{"compound": "Ti5Sn3S", "space_group": "P63/mcm, No. 193", "method": "r2SCAN meta-GGA", "V/N [Å^3/atom]": 18}